Computed values

When monoclinic Ru2CuAl6 (C2/m, #12) is calculated with PBE, the lattice constant a is 8.968 Å, the lattice constant b is 3.178 Å, the cell length c is 9.593 Å, the calculated density is 5.553 g/cc, the average nearest-neighbor distance ⟨d_NN⟩ is 2.607 Å and the lattice angle β of the conventional cell is 110.7 degrees.
We ran PBE+D3(BJ) on trigonal InGa3Se2S2 (P3m1, #156) (at 3 gigapascals) and found that its lattice constant a is 3.683 Å, its cell length c is 15.28 Å, its calculated density is 5.051 g/cc, its average nearest-neighbor distance ⟨d_NN⟩ is 2.428 Å, its minimum first-shell distance around In is 2.482 Å and its longest In–neighbour distance in the first coordination sphere is 2.585 Å.
When InGa5P5Sb (P3m1) is calculated with LDA, the lattice constant a is 3.930 Å, the cell length c is 19.51 Å, the calculated density is 4.708 g/cc and the average nearest-neighbor distance ⟨d_NN⟩ is 2.375 Å.
We ran PBE+U on KBe3CoF9 (P-6c2) and found that its lattice constant a is 6.697 Å and its cell length c is 9.729 Å.